## SrAu2SnSe4 in I222
DFT-r2SCAN results
electron effective mass: 0.41 electron masses